## CoGaAl (space group P42/mmc)
SevenNet-l3i5 (machine-learned potential) results
min. optical phonon freq. at Γ (imag. as negative): 77.09 cm^-1

## NiAg2In3 (space group P3m1)
SevenNet-l3i5 (machine-learned potential) results
min. optical phonon freq. at Γ (imag. as negative): 16.21 cm^-1

## Sc2Cu (space group I4/mmm)
PBEsol results
min. optical phonon freq. at Γ (imag. as negative): 150.7 cm^-1
reflectance at 589 nm: 55.35 %
n(589 nm): 1.816
absorption index k at 589 nm: 2.888
n(193 nm): 1.359
absorption index k at 193 nm: 1.717

## CsBe2I5 (space group C2)
HSE12+SOC results
min. optical phonon freq. at Γ (imag. as negative): 26.40 cm^-1

## Pd2CuSn4 (space group R-3m)
PBEsol results
min. optical phonon freq. at Γ (imag. as negative): 52.99 cm^-1

## YAgCuSn (space group F-43m)
PBEsol results
min. optical phonon freq. at Γ (imag. as negative): 98.92 cm^-1
reflectance at 589 nm: 61.98 %
n(589 nm): 3.122
absorption index k at 589 nm: 3.981
n(193 nm): 0.998
absorption index k at 193 nm: 2.086

## YSc2S3 (space group P-3m1)
PBEsol results
min. optical phonon freq. at Γ (imag. as negative): 135.9 cm^-1

## Hf3Ta3GeSi2 (space group P-62m)
PET-OMat-S (machine-learned potential) results
min. optical phonon freq. at Γ (imag. as negative): 83.84 cm^-1

## CrRuFeAl (space group F-43m)
PBEsol results
min. optical phonon freq. at Γ (imag. as negative): 218.6 cm^-1

## B2NAs, two-dimensional structure
SevenNet-0 (machine-learned potential) results
min. optical phonon freq. at Γ (imag. as negative): -399.6 cm^-1

## Mo2GaC (space group R3m)
PET-OMAD-S (machine-learned potential) results
min. optical phonon freq. at Γ (imag. as negative): 120.4 cm^-1

## Pd2Ga (space group I4/mcm)
PBEsol results
min. optical phonon freq. at Γ (imag. as negative): 77.66 cm^-1